PW91 run on ordered PdSi0.25Ge0.75 [R3] (remark: doubtful: it includes the strain energy of another functional's geometry) finished: energy of mixing from PdSi and PdGe in the P213 structure = 4.192 meV/atom